Simulation summary

Crystal, Space group, Method, Calculated band gap [eV]
SnGe3SSe3, Pm, GW (G₀W₀@PBE), 0.93